crystal & space group & system & method & result \\
\hline
AgGa2AsSe2 & I-4m2 & (100) surface, 4.0 Å film & r2SCAN & nearest-neighbor distance averaged over all atoms 2.376 Å; height difference between the highest and lowest nuclei in the film 3.158 Å; minimum interatomic distance 2.279 Å \\
Co5InAl4 & P4/mmm & (110) surface, 8.0 Å film & r2SCAN & nearest-neighbor distance averaged over all atoms 2.439 Å; height difference between the highest and lowest nuclei in the film 6.980 Å; minimum interatomic distance 2.380 Å \\
monoclinic Ca₃Bi₃As₂PS₃ & Cm & - & r2SCAN & formation energy -1.07 eV atom⁻¹ \\
tetragonal Sr₄Mg₅La intermetallic & P4/mmm & (110) face, 5.7 Å thick & HSE06 & near-Fermi-level density of states (DOS, window half-width ≈ 0.2 eV) 0.775 states/eV per atom \\
tetragonal Au₂Zn₂In intermetallic & P4/mbm & - & PET-OMat-S (machine-learned potential) & volume 18.6 Å^3/atom \\
trigonal SrSbAsO₆ & P312 & - & PBEsol+D3(BJ) & calculated bandgap 3.30 eV \\
hcp Ni & P63/mmc & (10-11) surface, 5.6 Å film & PBEsol & total magnetic moment per atom 0.68 Bohr magnetons per atom \\
tetragonal Li₂InSbSe₄ & I4̄m2 & - & r2SCAN & near-Fermi-level density of states (DOS, window half-width ≈ 0.4 eV) 0.110 states/eV per atom \\